Computed values

Task: estimate the HSE06 result for the C<sub>9</sub>H<sub>9</sub>ClCuN<sub>5</sub> (100) surface [P-1, No. 2] (terminated by H (out of CNH), with C (out of CH), 2 H (out of C<sub>2</sub>H<sub>3</sub>), C<sub>2</sub>H (out of C<sub>2</sub>H<sub>3</sub>), H (out of CH), C, CN (out of CNH) and N beneath, from the bulk band edges).
Answer: electron affinity 1.89 eV

Task: estimate the HSE06 result for a bismuth-site vacancy (V<sub>Bi</sub>) in Al<sub>2</sub>BiSb [I-42d, No. 122].
Answer: transition level ε(3+/+) measured from the VBM 0.04 eV, transition level ε(3+/+) measured down from the CBM 1.23 eV, transition level ε(+/−) measured from the VBM 0.61 eV, transition level ε(+/−) measured down from the CBM 0.65 eV, transition level ε(−/2−) measured from the VBM 0.70 eV and transition level ε(−/2−) measured down from the CBM 0.56 eV

Q: What does r2SCAN give for Al in dilute solid solution in α-Ti [P6<sub>3</sub>/mmc, No. 194] (remark: it replaces Ti)?
A: The heat of solution ΔH<sub>sol</sub> from the pure element is -1.00 eV, the enthalpy of dissolution per solute atom at saturation is 0.18 eV, the solute misfit volume is -2.5 Å³ per solute atom and the strongest solute–vacancy binding energy among neighboring sites is 0.01 eV.

Task: estimate the r2SCAN result for a random alloy of La3Nb0.2Sb0.8O7 [Cmcm].
Answer: average Nb–O bond length 2.00 Å and average Sb–O bond length 2.00 Å

Task: estimate the HSE06 result for the SrS (110) surface [Pm-3m, No. 221] (SrS-terminated, with SrS beneath, from the bulk band edges).
Answer: electron affinity 1.68 eV

Q: What does HSE06 give for tungsten incorporated on the niobium sublattice (W<sub>Nb</sub>) in KNb<sub>3</sub>O<sub>8</sub> [Cmcm, No. 63] (8f (0, 0.37, 0.06)) (remark: further charges may be stable)?
A: The transition level ε(+/0) measured from the VBM is 3.59 eV and the transition level ε(+/0) measured down from the CBM is 0.53 eV.

Q: What does r²SCAN+rVV10 with HSE06 band edges give for a selenium-on-molybdenum antisite defect (Se<sub>Mo</sub>) in ordered W<sub>0.875</sub>Mo<sub>0.125</sub>Se<sub>2</sub> [P-6m2, No. 187]?
A: The ZPL energy for hole capture by the -1 charge state is 0.88 eV, the Franck–Condon shift for hole capture at charge -1 is 0.03 eV, the peak emission energy E<sub>em</sub> for hole capture at charge -1 (if radiative) is 0.85 eV and the full width at half maximum of the emission band at room temperature for hole capture at charge -1 is 0.10 eV.

Task: estimate the r2SCAN result for the Y<sub>3</sub>Pt<sub>2</sub>Si<sub>2</sub> (021) surface [Cmcm, No. 63] (terminated by a half layer of Pt, with Y beneath).
Answer: surface energy 1.38 J/m2

Q: What does r2SCAN give for the ZrSn<sub>2</sub> (001) surface [Fddd, No. 70] (ZrSn<sub>2</sub>-terminated, with ZrSn<sub>2</sub> beneath)?
A: The work function φ is 3.98 eV.

Task: estimate the r²SCAN+rVV10 result for Rh<sub>3</sub>Bi<sub>2</sub>Te<sub>2</sub> [C2/m, No. 12].
Answer: shortest Rh–Te bond length 2.56 Å and shortest Rh–Bi bond length 2.67 Å

Task: estimate the r2SCAN result for interstitial helium diffusion in hcp Co [P6<sub>3</sub>/mmc, No. 194] (remark: In r2SCAN this host's supercell distorts by itself, as its close-packed layers shift by about 0.02 Å into pairs, which gains about 0.3 eV).
Answer: migration barrier in all three dimensions 0.20 eV

Q: What does r²SCAN with HSE06 band edges give for Co on Mg's site in LiNbO3-type MgTiO3 [R3c] (remark: further charges may be stable)?
A: The transition level ε(0/−) measured from the VBM is 4.07 eV and the transition level ε(0/−) measured down from the CBM is 1.04 eV.